Computed values

- indium(I) selenide [P6₃/mmc], (0001) surface plane, 5.6 Å film: DFT-PBEsol EA 3.8 eV
- Cl1 I1 Pb1 [P3m1], two-dimensional structure, 2 layers: rev-vdW-DF2 (remark: doubtful) EA 4.0 eV
- ScSiSe3, Tl substituting for Si in a sheet, 1 in 8: DFT (r2SCAN) EA 5.3 eV
- AlBAs2 [P-4m2], (100) surface, 12.8 Å film: r2SCAN+D3(BJ)-ATM EA 4.6 eV
- Ga3 In5 Se6 Te2 [Cm], two-dimensional structure, 1 layer: r2SCAN+D3(BJ) (remark: doubtful) EA 4.0 eV
- O5 Sc2 Ti1 [Cmcm], (001) surface plane, 10.0 Å film: HSE12s EA 3.1 eV
- Mg1 Na1 O2 Rb1, thin (001)-oriented layer, about 9 Å thick (on the ordered crystal's own axes), with K for the outermost Rb: hybrid DFT (HSE06) EA 1.4 eV
- Zn2CdTe3 [Cmc21], (100) surface, 6.6 Å film: hybrid DFT (HSE06) EA 3.1 eV
- Cu2 S3 Si1 [Imm2], (100) surface plane, 10.9 Å film: DFT-PBEsol EA 4.8 eV
- Ba2Y2O5 [C2/m], (010) surface, 6.4 Å film: hybrid DFT (HSE06) EA 1.0 eV
- As2 Mg1, thin (001)-oriented layer, about 8 Å thick, with Sb for the outermost As: DFT-PBEsol EA 3.6 eV
- Cu2CdGeSSe3 [Cm], (010) surface, 12.0 Å film: DFT (r2SCAN) EA 4.6 eV